AlBN2 in Cm, neutral N vacancy defect (VN) (site 3 of 4), (001) biaxial strain ε = -0.5% (indexed on the ordered crystal's axes), 32 atoms per cell, elemental reference states by SevenNet-l3i5 (machine-learned potential) → formation enthalpy 5.3 eV
gray selenium (Se), neutral Cu interstitial (Cu_i), 27-site supercell, all Δμ = 0 relative to the elemental phases by PBE+D3(BJ) → formation enthalpy 1.4 eV
ordered Sb2Se1.5Te1.5 in P-1, neutral Te vacancy defect (VTe) (6-fold site), 30-site supercell, all Δμ = 0 relative to the elemental phases by PET-MAD-S 1.6 (machine-learned potential) (remark: doubtful: it includes the strain energy of another functional's geometry) → formation enthalpy 1.1 eV
TiNbO4 in Pmma, neutral Ti vacancy, 24-atom cell, from the pure elements by PBEsol → formation enthalpy 3.6 eV
ordered W0.25Mo0.75Se2 in Pmm2, neutral Se vacancy defect (VSe) (site 1 of 4), 24-site supercell, all Δμ = 0 relative to the elemental phases by PBE+D3(BJ) → formation enthalpy 3.2 eV
InAlPAs in R3m, neutral As vacancy defect (VAs) (next to 3 Al and 1 In), 32-site supercell, all Δμ = 0 relative to the elemental phases by r²SCAN+D3(BJ)-ATM (remark: doubtful: it includes the strain energy of another functional's geometry) → formation enthalpy 4.1 eV
Zr5Al2C3 in R-3m, neutral Zr vacancy defect (VZr) (site 1 of 3), 30-site supercell, all Δμ = 0 relative to the elemental phases by PBE (remark: doubtful: it includes the strain energy of another functional's geometry) → formation enthalpy 7.7 eV
Sc3AlN4 in R-3m, neutral Sc vacancy (site 1 of 2), 32-atom cell, from the pure elements by PET-OMat-S (machine-learned potential) → formation enthalpy 9.0 eV
rock-salt LaSb, neutral Sb vacancy defect (VSb), supercell of 32 atoms, under antimony-rich conditions by PBEsol → formation enthalpy 3.0 eV
MoSeTe in Cm, neutral Mo vacancy defect (VMo) (next to 1 Se and 5 Te), 24-site supercell, all Δμ = 0 relative to the elemental phases by LDA (remark: doubtful: it includes the strain energy of another functional's geometry) → formation enthalpy 3.4 eV
WPtPd in Imm2, neutral Pd vacancy defect (VPd), (001) biaxial strain ε = -1.2% (indexed on the ordered crystal's axes), 27 atoms per cell, elemental reference states by PET-OMAD-S (machine-learned potential) → formation enthalpy 2.3 eV
B1 CdSe, neutral Se vacancy defect (VSe), supercell of 32 atoms, under cadmium-rich conditions by PBE → formation enthalpy 0.2 eV
SiO2 in Cm, neutral O vacancy (site 13 of 14), 36-atom cell, O-rich by PBE+D3(BJ) (remark: doubtful: it includes the strain energy of another functional's geometry) → formation enthalpy 5.1 eV
C14 HfAl2, neutral Hf vacancy defect (VHf), supercell of 36 atoms, under aluminum-rich conditions by PBE → formation enthalpy 1.5 eV
Ti2CN in R-3m, neutral Ti vacancy defect (VTi) (next to 6 N), 32-site supercell, all Δμ = 0 relative to the elemental phases by PET-MAD-S 1.6 (machine-learned potential) → formation enthalpy 4.5 eV
Ni3Zn2O8 in P63mc, neutral Zn interstitial, 26-atom cell, from the pure elements by r2SCAN → formation enthalpy -2.3 eV